First-principles data

Within DFT-r2SCAN, trigonal Co3Ni3C (P-3m1) is found to have a ρ_calc of 8.09 g/cm^3, an energy above the convex hull of competing phases of 116 meV per atom, a cohesive energy per atom of 5.01 eV per atom and a density of states at the Fermi level of 0.75 per eV per atom.
Within r²SCAN+rVV10, rhombohedral AgSnTe2 (R-3m) is found to have a mean atomic volume of 27.2 Å^3/atom.
Within DFT-r2SCAN, cubic CaGd2O4 (Fd-3m) is found to have a maximum local magnetic moment of 6.86 μB, a magnetization of 0.00 T and an E(lowest non-FM order) − E(FM) of -4 meV per magnetic atom.
CuZnNiO3 (Cm) was studied in r²SCAN+U (remark: the magnetic order is undecided), where its maximum local magnetic moment equals 1.64 μB, its magnetization equals 0.19 T, its magnitude of the spin polarisation P at the Fermi energy equals 93 % and its E(lowest non-FM order) − E(FM) equals -80 meV per magnetic atom.
monoclinic BiPtAlSe4 (C2/m) was studied in r²SCAN+rVV10, where its mean atomic volume equals 24.6 Å^3/atom.
A (101) slab of orthorhombic iron ditelluride (no spin) was studied in DFT-r2SCAN, where its E_surf equals 0.66 J m-2.
Within DFT-r2SCAN, a (011) slab of monoclinic V8MoGe (P2/m) is found to have an E_surf of 2.60 J m-2.
Within DFT-r2SCAN, tetragonal LaTh3Cr8Si8 (P4/mmm) is found to have a formation enthalpy of -0.57 eV per atom.
Within DFT-r2SCAN, orthorhombic Sc2GaB2 (Pmm2) is found to have a ρ_calc of 4.33 g/cm^3, an energy above the convex hull of competing phases of 71 meV per atom, a cohesive energy per atom of 5.40 eV per atom and a density of states at the Fermi level of 0.41 per eV per atom.
orthorhombic YCoRu (Imma) was studied in DFT-r2SCAN, where its mean atomic volume equals 16.8 Å^3/atom.
Within r²SCAN+rVV10, Mg2SnPBr3 (P-3m1) is found to have a ρ_calc of 3.99 g/cm^3, an energy above the convex hull of competing phases of 38 meV per atom and a cohesive energy per atom of 3.33 eV per atom.
Within r²SCAN+rVV10, VWN3 (R-3) is found to have a formation enthalpy of -0.70 eV per atom.
Within r²SCAN+rVV10, tetragonal Fe2Ga2Te5 (P-4) is found to have a net spin moment of 0.00 μB per atom.
trigonal Mg5Cd2Fe2S10 (P-3m1) was studied in r²SCAN+rVV10, where its net spin moment equals 0.00 μB per atom.
Within derived from r²SCAN and from the RPA on formation and cohesion (on r²SCAN's orbitals), GaAlS3 (Cc) is found to have a RPA–DFT formation energy discrepancy of 0.06 eV per atom.
orthorhombic NaSrPbBiTeSe3 (Pmmm) was studied in a learned potential, on a structure that the potential relaxed and DFT didn't, where its volume after relaxation with a machine-learning interatomic potential instead of DFT equals 28.65 Å^3/atom, its MLIP formation energy (MLIP-relaxed structure, no DFT relaxation) equals -0.987 eV per atom and its ΔE_MLIP vs. competing phases (MLIP-relaxed, not DFT-relaxed) equals 76 meV per atom.